Computed values

1. Cd2Hg3S3Se2 (Imm2): r2SCAN (remark: without LO-TO splitting) highest optical phonon frequency at Γ 265 cm⁻¹
2. Ba3Ca2SnS6 (C2), lattice parameters set to Ba3Pb2SnS6 values: PBEsol calculated band gap E_g 1.78 eV
3. AlB3N3P (R3m): PET-OMat-S (machine-learned potential) (remark: without LO-TO splitting) highest optical phonon frequency at Γ 1135 cm⁻¹
4. GaAlNP (Pmc2_1): BLYP+D3(BJ) CBM effective mass 0.28 m_0
5. LaCuS2 (P3m1), shear strain of +1.5% between the [0001] and [1-100] directions: HISS lowest optical-branch frequency at the BZ center (negative for an imaginary mode) 28.44 cm⁻¹
6. Sn2PbSSeTe (I4mm): PBEsol (remark: without LO-TO splitting) highest optical phonon frequency at Γ 158 cm⁻¹
7. Ag2CdSnSTe3 (Cm), uniaxially strained by -1% along [010]: r2SCAN longest S–X distance (X = first-shell neighbor) 2.601 Å, average transverse strain 0.355 %
8. NbTaMo4 (Cmmm): LDA near-Fermi-level density of states (DOS, window half-width ≈ 0.2 eV) 0.452 states/eV per atom
9. Ba4PoTe3 (Pm-3m): LDA (VWN) directional harmonic mean hole mass ⟨1/m_h*⟩⁻¹ 0.348 m_0
10. MnCoPtAu (Pmmm): HSEsol (remark: not the ground state; doubtful: the run may have ended in a false, metastable or unconverged electronic or spin state) magnetic moment per atom 0.51 Bohr magnetons per atom
11. Ba3SrPd4Ag2 (C2): r2SCAN near-Fermi-level density of states (DOS, window half-width ≈ 0.4 eV) 0.399 states/eV per atom, frequency of the highest optical mode at Γ in the computed cell 141.1 cm⁻¹, mixing energy relative to Sr2Pd2Ag and Ba2Pd2Ag in the Immm structure 3.603 meV/atom
12. LaTi2Ir3 (P4/mmm): vdW-DF3-opt2 formation energy from the elements -0.79 eV per atom